1. gaseous MnCp2⁺, triplet, cation of: bis(cyclopentadienyl)manganese: r²SCAN-D4//ωB97X-D3(BJ) electronic energy of the quintet relative to the triplet 0.62 eV